hafnium zirconium cobalt arsenide HfZrCoAs, (100)-oriented slab, around 10 Å in thickness, indices relative to the ordered structure's axes, outermost As exchanged for Sb
functional: GGA-PBEsol
DOS near EF (about ±0.2 eV): 0.798 states/eV per atom

La-Sc-Ga compound LaSc₂Ga₄ (Immm, no. 71)
functional: vdW-DF-C09
DOS near EF (about ±0.2 eV): 0.625 states/eV per atom

Pd-Ga compound PdGa₃ (Cmcm, no. 63), (100) slab, t_film = 6.8 Å
functional: r2SCAN+SOC
remark: doubtful
DOS near EF (about ±0.2 eV): 0.284 states/eV per atom

Ba-Ga compound BaGa (P6₃/mmc, no. 194), (112̄0) slab, t_film = 16.8 Å
functional: GGA-PBEsol
remark: doubtful
DOS near EF (about ±0.2 eV): 1.043 states/eV per atom

Zr-Al compound Zr₂Al₃, (110)-oriented slab, ~9 Å thick ({210} of the parent cubic lattice)
functional: v2-sregTM
DOS near EF (about ±0.2 eV): 0.750 states/eV per atom

WC-type HfS (P-6m2), (11-20) surface, 10.1 Å film
functional: r2SCAN+SOC
DOS near EF (about ±0.2 eV): 0.624 states/eV per atom

Mg-Zr compound MgZr₃ (Pmmn, no. 59), (100) slab, t_film = 10.3 Å
functional: HSE
DOS near EF (about ±0.2 eV): 0.804 states/eV per atom

ScNiSn (Pnma), (100) surface, 6.6 Å film
functional: GAM
DOS near EF (about ±0.2 eV): 0.703 states/eV per atom

neodymium cobalt antimonide NdCoSb₂ (P4/nmm, no. 129), (100) slab, t_film = 4.3 Å
functional: GGA-PBEsol
DOS near EF (about ±0.2 eV): 1.698 states/eV per atom
largest atomic spin magnetic moment: 3.046 μB

IrRhAl4, (010) film, about 7 Å thick (on the ordered crystal's own axes), with Pt for the outermost Al
functional: LDA
DOS near EF (about ±0.2 eV): 0.871 states/eV per atom

Zr-Ag compound Zr₂Ag₃ (I4/mmm, no. 139), (110) slab, t_film = 4.7 Å
functional: r²SCAN
DOS near EF (about ±0.2 eV): 0.811 states/eV per atom

barium germanide Ba₃Ge₄ (Immm, no. 71), (010) slab, t_film = 5.0 Å
functional: r²SCAN
DOS near EF (about ±0.2 eV): 0.735 states/eV per atom

palladium phosphide Pd₄P (I4₁/a, no. 88), (001) slab, t_film = 11.1 Å
functional: r2SCAN+SOC
DOS near EF (about ±0.2 eV): 0.440 states/eV per atom

Fe4CoSi, (101) film, about 11 Å thick (on the ordered crystal's own axes)
functional: GGA-PBEsol
DOS near EF (about ±0.2 eV): 0.708 states/eV per atom
spin polarization near the Fermi level: -21.10 %
largest atomic spin magnetic moment: 2.950 μB

L1₂-ordered Pt₃Ag(311) surface, t_film = 7.1 Å
functional: SOGGA
remark: doubtful
DOS near EF (about ±0.2 eV): 1.232 states/eV per atom

full-Heusler MnCu₂In
functional: HSE
DOS near EF (about ±0.2 eV): 0.240 states/eV per atom
spin polarization near the Fermi level: -13.53 %
largest atomic spin magnetic moment: 4.362 μB